r2SCAN, on the structure from r2SCAN+rVV10 gives Al2Se2S (Imm2) a r2SCAN electronic dielectric constant ε∞ of 5.08.
r2SCAN, on the structure from r2SCAN+rVV10 gives LaH(CN₂) (P2₁/m) a r2SCAN electronic dielectric constant ε∞ of 4.77.
r2SCAN, on the structure from r2SCAN gives Ra(N3)2 (C2/m) a r2SCAN electronic dielectric constant ε∞ of 2.76.
r2SCAN, on the structure from HSEsol gives Ca₂N₂Pd (Cmc2₁) a r2SCAN electronic dielectric constant ε∞ of 8.51.
r2SCAN, on the structure from r2SCAN predicts that Cl₆SiTl₂ (Fm3̄m) has a r2SCAN electronic dielectric constant ε∞ of 3.60.
r2SCAN, on the structure from HSE06 predicts that Cu2AlBS4 (I-42m) has a r2SCAN electronic dielectric constant ε∞ of 6.69.
r2SCAN, on the structure from HSE06 gives Cu₃LuS₃ (R3̄) a r2SCAN electronic dielectric constant ε∞ of 8.51.
r2SCAN, on the structure from r2SCAN predicts that Be₂PtS₃ (P4̄m2) has a r2SCAN electronic dielectric constant ε∞ of 7.05.
r2SCAN, on the structure from HSEsol gives AlAs₄CuSi₂ (I4̄) a r2SCAN electronic dielectric constant ε∞ of 11.81.
r2SCAN, on the structure from r2SCAN+rVV10 gives Li2Hg3S4 (P-1) a r2SCAN electronic dielectric constant ε∞ of 6.08.
r2SCAN, on the structure from HSE06 predicts that Hf₂N₂S (P3̄m1) has a r2SCAN electronic dielectric constant ε∞ of 7.92.
r2SCAN, on the structure from HSEsol gives CuLuS₂ (P3m1) a r2SCAN electronic dielectric constant ε∞ of 7.70.
r2SCAN, on the structure from HSE06 gives NaPS3 (R-3) a r2SCAN electronic dielectric constant ε∞ of 6.91.
r2SCAN, on the structure from r2SCAN gives Na2Bi2Al2O7 (P-3) a r2SCAN electronic dielectric constant ε∞ of 3.35.
r2SCAN, on the structure from HSE06 gives GeHf₃O₈ (Pca2₁) a r2SCAN electronic dielectric constant ε∞ of 4.56.
r2SCAN, on the structure from r2SCAN gives Na3Ag2Cu(CN)6 (C2/m) a r2SCAN electronic dielectric constant ε∞ of 2.98.